First-principles data

crystal; symmetry; case; functional; result
rhombohedral MnAl₃Si₂As₃Se; R3m; wavelength: 248; HSE06 with independent particles; "α at 248 nm based on the HSE06 electronic structure 126.37 per μm; HSE06 high-frequency dielectric constant in the independent-particle approximation 8.04"
AgZn2InTe4; I-42m; wavelength: 248; HSE06 with independent particles; "α at 248 nm based on the HSE06 electronic structure 97.34 per μm; HSE06 high-frequency dielectric constant in the independent-particle approximation 7.56"
MnAl4As2P2Se; Imm2; wavelength: 248; HSE06 with independent particles; "α at 248 nm based on the HSE06 electronic structure 106.53 per μm; HSE06 high-frequency dielectric constant in the independent-particle approximation 7.00"
MnZnAl2Sb2Te2; R3m; wavelength: 248; HSE06 with independent particles; "α at 248 nm based on the HSE06 electronic structure 128.46 per μm; HSE06 high-frequency dielectric constant in the independent-particle approximation 8.01"
rhombohedral ZnGaSbTe; R3m; wavelength: 248; HSE06 with independent particles; "α at 248 nm based on the HSE06 electronic structure 133.41 per μm; HSE06 high-frequency dielectric constant in the independent-particle approximation 9.47"
PdO2; Pbcn; wavelength: 248; HSE06 with independent particles; "α at 248 nm based on the HSE06 electronic structure 144.29 per μm; HSE06 high-frequency dielectric constant in the independent-particle approximation 9.73"
rhombohedral MgHfS₃; R3̄; wavelength: 248; HSE06 with independent particles; "α at 248 nm based on the HSE06 electronic structure 60.92 per μm; HSE06 high-frequency dielectric constant in the independent-particle approximation 6.40; constringence from HSE06 hybrid-functional bands 9.5"